BaCo2As2 (I4/mmm, #139) | SevenNet-l3i5 (machine-learned potential) | cell volume per atom 20.1 Å3/atom